DFT results

formula & symmetry & theory & result \\
\hline
monoclinic rubidium potassium hafnium sulfide RbKHfS₃ & No. 15 & r2SCAN+rVV10 & minimum Hf–S interatomic distance 2.37 Å; minimum K–S interatomic distance 2.98 Å; minimum Rb–S interatomic distance 3.44 Å \\
Sc3Ni8Sn & P3m1 & r²SCAN & ħω_p 1.79 eV; root mean square (RMS) electron velocity on the Fermi surface 1.63 ×10⁵ m/s; figure of merit ρ_0λ 27.8 ×10⁻¹⁶ Ω m²; smallest intraband plasma frequency 1.69 eV; ω_p,max 1.83 eV; ρ × λ (best axis) 26.1 ×10⁻¹⁶ Ω m² \\
YFeO3 & C2/m & r2SCAN+U & conduction-band effective mass 15.00 m_e \\
Ca2IrCu3Ga4 & P-4m2 & r²SCAN & ħω_p 4.95 eV; root mean square (RMS) electron velocity on the Fermi surface 6.76 ×10⁵ m/s; figure of merit ρ_0λ 14.4 ×10⁻¹⁶ Ω m²; smallest intraband plasma frequency 2.57 eV; ω_p,max 5.78 eV; ρ × λ (best axis) 10.6 ×10⁻¹⁶ Ω m² \\